DFT results

Q: What does DFT-r2SCAN give for tetragonal Cu₂W₄O₁₁Te₂ (space group I4/mmm)?
A: The E_form is -1.79 eV/atom.

Q: What does DFT-r2SCAN give for monoclinic Hf₁₀Ge₉TeO₄₀ (space group C2)?
A: The E_form is -2.75 eV/atom.

Q: What does r2SCANh give for Cu17Hg7Ge7PS32 (space group P-42m)?
A: The E_form is -0.41 eV/atom.

Task: estimate the DFT-r2SCAN result for trigonal Hf₂Nb₃Sn₂C₄ (space group P3̄m1).
Answer: E_form -0.64 eV/atom

Task: estimate the DFT-r2SCAN result for rhombohedral K₂Sb₄O₁₁ (space group R3̄c).
Answer: E_form -1.64 eV/atom

Q: What does HSE06+D3 give for BaAgCuTe2 (space group P4/nmm)?
A: The E_form is -0.92 eV/atom.

Task: estimate the DFT-r2SCAN result for cubic La₇Tl (space group Fm3̄m).
Answer: E_form -0.12 eV/atom

Task: estimate the r2SCAN+rVV10 result for tetragonal YBi₂O₄I (space group P4/mmm).
Answer: E_form -2.15 eV/atom

Task: estimate the optB86b-vdW result for rhombohedral La₃O₃(OH)Se (space group R3̄m).
Answer: E_form -2.99 eV/atom

Q: What does r2SCAN+U give for hexagonal CaMnFeO₄ (space group P6̄)?
A: The E_form is -2.23 eV/atom.

Task: estimate the DFT-HSE06 result for orthorhombic CuAl₃P₂Se₂ (space group Pmc2₁).
Answer: E_form -0.77 eV/atom

Q: What does DFT-HSE06 give for kotoite (magnesium orthoborate)?
A: The E_form is -2.76 eV/atom.